According to r2SCAN on r2SCAN+rVV10 geometries, a surface O atom (bonded to 3 Ti; 0.1 Å below the adsorbate-free surface's top heavy atom) beside reacted 1,3-dimethylimidazol-2-ylidene (turned into C5H9N2 (with H from the slab, with no bond to the surface)) on fully oxygen-covered TiN(111), with the O adatoms extending the N sublattice and a third of them carrying H (surface concentration Γ = 1.08 nm⁻²) (remark: an idealized termination; other products may be lower) has a net Bader charge of the oxygen atom in the ground state of -1.23 e.

According to scalar-relativistic MP2, a neutral O atom interacting with a neutral Si atom in vacuum (lowest state found, E(AB) − E(A) − E(B)) (remark: not checked against measurements) has an energy relative to the separated atoms at R = 0.8 Å of 68.93 eV, an energy relative to the separated atoms at R = 0.9 Å of 35.59 eV, an energy relative to the separated atoms at R = 1 Å of 15.23 eV, an energy relative to the separated atoms at R = 1.1 Å of 3.404 eV, an energy relative to the separated atoms at R = 1.2 Å of -3.187 eV and an energy relative to the separated atoms at R = 1.3 Å of -6.630 eV.

According to RPBE//rev-vdW-DF2, the surface step WCl<sub>6</sub>* + Zn* → WCl<sub>5</sub>* + ZnCl* on the (110) face of tungsten (remark: only an estimate, as no saddle converged) has an E<sub>act</sub> vs. separately adsorbed reactants of 0.07 eV.

At the r2SCAN+rVV10 level, polar orthorhombic (Pca21) ZrO2 with Sr on 6.25% of the cation sites and compensating vacancies on 3.12% of the O sites ((111) film at -2% biaxial strain, one quasi-random Zr30Sr2O62 cell) shows an effective coordination number of Sr of 6.6, an average bond length l<sub>av</sub> of Sr of 2.453 Å, an effective coordination number of Zr of 6.5, an average bond length l<sub>av</sub> of Zr of 2.126 Å, an effective coordination number of O of 3.3 and an average bond length l<sub>av</sub> of O of 2.129 Å.

At the r2SCAN+rVV10 level, a Cl atom (bonded to Si; one of 5 alike) of intact adsorbed Si2Cl6 on Ir(111)-(2×2)-O (θ = 1/4, fcc sites) (surface concentration Γ = 0.98 nm⁻²) (remark: at best metastable, as a reacted form is lower) shows a Cl–Si bond length of 2.03 Å and a height relative to the topmost heavy atom of the surface before adsorption of 4.5 Å.

According to transition-state theory on r2SCAN+rVV10, tetrakis(ethylmethylamido)hafnium adsorbed on a full inhibitor layer of acetylacetone (enol) (bound by Hacac + NH2* → C5H7O2* + NH3; 3.4 per nm²), less one molecule per cell, on a-Si<sub>3</sub>N<sub>4</sub> slab terminated by NH<sub>2</sub> (4.3 nm⁻²) and NH (4.3 nm⁻²) (surface cell area 1.16 nm², p = 10 Pa) (remark: not checked against measurements; crowded by its periodic images; one patch of a glass that a learned potential made; the slab has a lower form; with estimated vibrations) has a log10 θ<sub>eq</sub> of the intact molecule at 250 °C, neglecting reactions of -7.0.

According to HSE06 on r2SCAN geometries, an In atom (bonded to 6 O; 3.89 Å from the defect) at an O vacancy (charge 0; the missing O was bonded to 1 In, 1 Ga and 2 Zn; nearest metals Ga at 1.7 Å, In at 1.8 Å, Zn at 2.5 Å, Zn at 2.6 Å and Ga at 3.4 Å) in non-crystalline InGaZnO<sub>4</sub> formed by cooling at 270 kelvin per picosecond (remark: such values missed their lab check, which had only other elements; a learned potential made the glass; the sign means little, as η is near 1) has a ¹¹⁵In quadrupolar coupling constant C_Q of 190 MHz.

According to r2SCAN ΔSCF, an O atom (neighbours Ga at 1.83 Å (which has 4 O), Zn at 1.96 Å (4 O), In at 2.10 Å (5 O)) in amorphous In-Ga-Zn oxide (In:Ga:Zn = 4:2:3) (defect-free, quenched sample 6) (remark: not checked against measurements; a learned potential made the glass) has an E<sub>B</sub>(O 1s) − ⟨E<sub>B</sub>(O 1s, defect-free film)⟩ of 0.18 eV.